Calculated properties

At the PBE+D3(BJ) level, AlB₇N₈ (Cmm2) (uniaxially strained by -0.5% along [100]) (remark: doubtful) shows a mean electron effective mass of 0.79 electron masses.

According to PBE+D3(BJ), MoReSe4 (P-6m2) has a volume of 19.3 Å³ per atom.